Computed values

## K3TaSeTe3 (R3m), -0.5% strain applied along the [0001] axis
revM11 results
computed lowest direct bandgap: 6.288 eV

## Zn4S2SeTe (Pm), -1.6% (001) biaxial strain
PET-OMAD-S (machine-learned potential) results
ΔE vs. the undeformed cell: 4.224 meV atom⁻¹
half-trace of the in-plane stress tensor (compression negative): -1.921 GPa

## Li2InGaSe2Te2 (Aem2)
HSE06 results
formation energy: -0.85 eV atom⁻¹

## monoclinic InNbO4, +2% (001) biaxial strain
MGGAC results
remark: doubtful
effective mass of electrons: 1.66 m0

## VBiO3 (Pnma)
PBE+U results
magnetization M: 0.40 Bohr magnetons per atom

## Ba2CaF6 (I4/mmm)
vdW-DF2 results
remark: doubtful
m_h* (harmonic average over directions): 7.468 m0

## IrCo5 (P-62m), +2.4% shear strain between [1-100] and [0001]
r²SCAN results
computed VBM–CBM gap: 0.00 eV

## CsYbSe2 (P63/mmc)
r²SCAN results
remark: 4f levels left out
computed lowest direct bandgap: 2.977 eV

## CrIn (P4/nmm)
r²SCAN results
remark: not the ground state; doubtful
mass per unit volume: 8.039 g/cm^3
average nearest-neighbor distance ⟨d_NN⟩: 2.608 Å
unit-cell edge length a: 2.974 Å
c: 7.794 Å
average of the 14 shortest interatomic distances from the In site: 3.193 Å

## Ti2Cu3 (P4/nmm), +1.12% [100]/[001] shear strain
SOGGA results
computed VBM–CBM gap: 0.00 eV

## Sr2Ca2Sn3GeN4 (Pm)
MS-B86bl results
DOS within ~0.4 eV of E_F: 0.189 states/eV per atom

## TiGeSe (P4/nmm)
LDA results
volume: 16.1 Å3/atom

## Mn6BSi2 (P-62m), FM
PBEsol results
volume: 10.4 Å3/atom

## CaCu2Al (R-3m)
PBEsol results
remark: without LO-TO splitting
highest-frequency Γ mode without LO–TO splitting: 342 cm-1

## Hf8Ru3Zn (P4/mmm)
PBEsol results
volume: 18.3 Å3/atom

## La3Cu2Sn4 (C2/m)
HSEsol+SOC results
computed VBM–CBM gap: 0.00 eV

## ScCl3 (Pmmn)
HSE06+BSE results
E_b^exc of the direct-exciton ground state: 1.342 eV
lowest bright exciton energy: 3.359 eV
absorption edge at α = 10 μm⁻¹: 3.252 eV
reflectance at 589 nm: 11.44 %
n at 589 nm: 2.022

## antiperovskite Ba3SnO, +3% uniaxial deformation along [001], cell otherwise fixed
r²SCAN results
remark: doubtful: differences from other cells or methods may come from unequal k-meshes, smearings or other settings; without LO-TO splitting
highest-frequency Γ mode without LO–TO splitting: 170 cm-1

## MoCo4Al5 (P4/mmm), under biaxial strain of +2.4% in the (001) plane, other dimensions fixed
HSE03 results
computed VBM–CBM gap: 0.00 eV

## anti-CdI2-type Ti2O, +6.75% [0001]/[1-100] shear strain
GFN1-xTB (tight binding) results
DOS within ~0.2 eV of E_F: 2.275 states/eV per atom
average Fermi velocity: 0.782 10⁵ m/s
ΔE vs. the undeformed cell: 13.35 meV atom⁻¹
shear stress: 5.033 GPa

## Fe3Ni5 (R-3m)
PBEsol+DMFT results
largest screened d-shell local moment in the paramagnetic phase: 1.909 Bohr magnetons
largest instantaneous d-shell magnetic moment: 2.422 Bohr magnetons

## Zr3IrNi3Si5 (R3m)
MACE-MPA-0 (machine-learned potential) results
volume: 16.4 Å3/atom

## CBrN (R3m)
HSE06+BSE results
E_b^exc of the direct-exciton ground state: 2.873 eV
lowest bright exciton energy: 4.140 eV
refractive index at 589 nm including excitonic effects: 1.794

## SrCu2GeS4 (P3221), +4.5% strain applied along the [11-20] axis
r²SCAN results
ΔE vs. the undeformed cell: 10.16 meV atom⁻¹
tension-positive uniaxial stress: 3.553 GPa

## Cu2MnHfS4 (I-42m)
PBEsol results
m_h* (harmonic average over directions): 1.099 m0
highest spin magnetic moment among all atomic sites: 3.940 Bohr magnetons

## Fe2Ir2Pd3 (R3m)
r²SCAN results
remark: doubtful
volume: 14.1 Å3/atom

## MnFeZrGe2 (I-4m2), +1% (110) biaxial strain
PBEsol+DMFT results
largest screened d-shell local moment in the paramagnetic phase: 2.632 Bohr magnetons
largest instantaneous d-shell magnetic moment: 2.995 Bohr magnetons

## MoS3 (Cmcm)
PBEsol+DMFT results
computed VBM–CBM gap: 0.00 eV

## Cd2SbPO6 (Cmcm), lattice parameters set to Mg2SbPO6 values
HSE06 results
computed VBM–CBM gap: 4.42 eV

## Ag2PuCl6 (C2/m)
PBEsol results
remark: without LO-TO splitting
highest-frequency Γ mode without LO–TO splitting: 279 cm-1

## Sc4ZrFe5 (P4/mmm), P = 6 GPa
r²SCAN results
volume: 15.3 Å3/atom

## BiInSe2Te (R-3m)
mBEEF results
m_h* (harmonic average over directions): 1.114 m0